Simulation summary

PET-OMat-S (machine-learned potential) run on Hf3TiRh4Sb4 (P-43m) (remark: without LO-TO splitting) finished: highest optical phonon frequency at Γ = 230 1/cm
r²SCAN run on MgTlF3 (Pm-3m), at 4 GPa (remark: without LO-TO splitting) finished: highest optical phonon frequency at Γ = 439 1/cm
GGA-PBEsol run on HgZn3Se2Te2 (R3m) (remark: without LO-TO splitting) finished: highest optical phonon frequency at Γ = 220 1/cm
r²SCAN run on Ni2PdIn (P4/mmm), keeping the Ni2AuIn lattice (remark: without LO-TO splitting) finished: highest optical phonon frequency at Γ = 224 1/cm
GGA-PBEsol run on Ga3AlN2As2 (P3m1) (remark: without LO-TO splitting) finished: highest optical phonon frequency at Γ = 586 1/cm
PBEsol+SOC run on BaZn (Pm-3m) (remark: without LO-TO splitting) finished: highest optical phonon frequency at Γ = 104 1/cm
r²SCAN run on Mn2AlPb (I4mm) (remark: doubtful: differences from other cells or methods may come from unequal k-meshes, smearings or other settings; without LO-TO splitting) finished: highest optical phonon frequency at Γ = 384 1/cm
GGA-PBEsol run on RbMgAgTe2 (I-4m2), +1% uniaxial strain parallel to [001] (remark: without LO-TO splitting) finished: highest optical phonon frequency at Γ = 254 1/cm
r²SCAN+rVV10 run on SnMgSe2 (P63mc) (remark: without LO-TO splitting) finished: highest optical phonon frequency at Γ = 306 1/cm
HSE run on LaCu3Al2 (P6/mmm) (remark: without LO-TO splitting) finished: highest optical phonon frequency at Γ = 311 1/cm
r²SCAN run on CsAcF4 (P4/mmm) (remark: without LO-TO splitting) finished: highest optical phonon frequency at Γ = 350 1/cm
rVV10 run on Nb3MoS8 (R3m), (0001) in-plane biaxial strain of -1.5% (remark: without LO-TO splitting) finished: highest optical phonon frequency at Γ = 377 1/cm
DFT-LDA run on CaYPt2 (P4/mmm) (remark: without LO-TO splitting) finished: highest optical phonon frequency at Γ = 250 1/cm
revPBE0 run on PbSnSe2 (R3m) (remark: without LO-TO splitting) finished: highest optical phonon frequency at Γ = 171 1/cm
rVV10 run on Xe (P63/mmc), at 1.5 GPa (remark: without LO-TO splitting) finished: highest optical phonon frequency at Γ = 79 1/cm
r²SCAN run on Ba2Sc2P2O (I4/mmm) (remark: without LO-TO splitting) finished: highest optical phonon frequency at Γ = 502 1/cm
GAM run on ω-Zr (P6/mmm) (remark: without LO-TO splitting) finished: highest optical phonon frequency at Γ = 158 1/cm
PET-MAD-S 1.6 (machine-learned potential) run on Cd5S2Se2Te (R3m) (remark: without LO-TO splitting) finished: highest optical phonon frequency at Γ = 284 1/cm
PET-OMat-S (machine-learned potential) run on Fe2NiPd (Cmmm), keeping the Fe2PtPd lattice (remark: without LO-TO splitting) finished: highest optical phonon frequency at Γ = 249 1/cm
HSEsol+SOC run on W2Al (I4/mmm) (remark: without LO-TO splitting) finished: highest optical phonon frequency at Γ = 358 1/cm
DFT-LDA run on TiAs2S6 (R3), +1.5% biaxial strain in the (0001) plane (remark: without LO-TO splitting) finished: highest optical phonon frequency at Γ = 385 1/cm
HSE run on hcp Al, -0.8% uniaxial strain parallel to [0001] (remark: without LO-TO splitting) finished: highest optical phonon frequency at Γ = 316 1/cm
r²SCAN run on Cs2MgPbSe4 (I-42m), keeping the Cs2MgPbTe4 lattice (remark: without LO-TO splitting) finished: highest optical phonon frequency at Γ = 231 1/cm
HSE run on Heusler MnNi2Sb (Fm-3m) (remark: without LO-TO splitting) finished: highest optical phonon frequency at Γ = 203 1/cm
GGA-PBEsol run on K2AcScSe4 (P2/m), on the lattice of K2AcYSe4 (remark: without LO-TO splitting) finished: highest optical phonon frequency at Γ = 206 1/cm
rVV10 run on C2H3AgClN (P21/m) (remark: without LO-TO splitting) finished: highest optical phonon frequency at Γ = 3021 1/cm
r²SCAN run on Cu2CdSiSe2Te2 (C2) (remark: without LO-TO splitting) finished: highest optical phonon frequency at Γ = 382 1/cm
PBEsol+D3 run on LiNaSO4 (I-4) (remark: without LO-TO splitting) finished: highest optical phonon frequency at Γ = 1077 1/cm
HISS run on Zn4TaNbN6 (C2) (remark: without LO-TO splitting) finished: highest optical phonon frequency at Γ = 831 1/cm
r²SCAN run on GeTe2 (Pbcn), sheared by +6.75% between the [100] and [001] axes (remark: without LO-TO splitting) finished: highest optical phonon frequency at Γ = 163 1/cm
GGA-PBEsol run on Na6OSI2 (Fm-3m) (remark: without LO-TO splitting) finished: highest optical phonon frequency at Γ = 351 1/cm
r²SCAN run on CuInGeTe3Se (P1) (remark: without LO-TO splitting) finished: highest optical phonon frequency at Γ = 236 1/cm